DFT results

## gaseous MoCl3(NEtMe), name: trichloro(ethylmethylamido)molybdenum
PBE0-D3(BJ)//ωB97X-D3(BJ) results
remark: the singlet is spin-contaminated, so the true gap is probably about twice this
singlet energy relative to the triplet (without ZPE): 0.30 eV